## Ni4AgCuSn2 (R-3m), +2.4% uniaxial strain along [1-100]
PET-OMat-S (machine-learned potential) results
volume: 14.0 Å³/atom

## orthorhombic AuNiSe2 (Amm2)
SevenNet-0 (machine-learned potential) results
volume: 22.1 Å³/atom